Computed values

formula & symmetry & case & theory & remark & result \\
\hline
Cu2NiO3 & Pmmn & (010) surface, 9.3 Å film & r²SCAN & not the ground state & density of states within about 0.2 eV of the Fermi level 0.372 states/eV per atom; spin polarisation near the Fermi level 2.33 % \\
orthorhombic Ca3Mg2In3 & No. 71 & (010)-oriented surface, film thickness 12.3 Å & LDA & - & work function 2.7 eV \\
ZnIn2GeO6 & C2/m & neutral Zn vacancy, 40-atom cell, from the pure elements & GGA-PBEsol & - & formation energy 5.0 eV \\
trigonal La3Te2S & No. 164 & (11-20)-oriented surface, film thickness 8.6 Å & r²SCAN & - & density of states within about 0.2 eV of the Fermi level 0.669 states/eV per atom \\
trigonal AuAg8In3 & No. 156 & Li_Ag (site 7 of 8), site fraction 1/32 & SevenNet-0 (machine-learned potential) & - & substitution energy -0.6 eV \\
TiNbV & P4/nmm & - & HSE12s & - & theoretical band gap 0.0 eV \\
cubic VRu2Zn & No. 225 & - & SOGGA & doubtful: it includes the strain energy of another functional's geometry & formation energy -0.2 eV/atom \\
monoclinic OsRuP4 & No. 10 & (110)-oriented surface, film thickness 7.5 Å & HSE & doubtful: it includes the strain energy of another functional's geometry & surface energy 1.9 J/m2 \\